Calculated properties

With DFT (PBEsol), we obtain for Al₂YLaO₆ (P4/mmm) (remark: doubtful: it includes the strain energy of another functional's geometry) an energy relative to the composition-weighted average of LaAlO₃ and YAlO₃ in their Pm3̄m forms of 4.259 meV per atom.
Calculations on Al₄YLa₃O₁₂ (Im3̄m) with BLYP (remark: doubtful: it includes the strain energy of another functional's geometry) yield an energy relative to the composition-weighted average of LaAlO₃ and YAlO₃ in their Pm3̄m forms of 4.027 meV per atom.